With PET-MAD-S 1.6 (machine-learned potential), we obtain for Ca2Au2MgZn3Ga2 in C2 (remark: doubtful: the cell and its end members may not have kept one structure) a ΔH_mix relative to CaAuZn₂Ga (I4mm) and CaAuMg₂Ga (I4mm) of 0.527 meV atom⁻¹.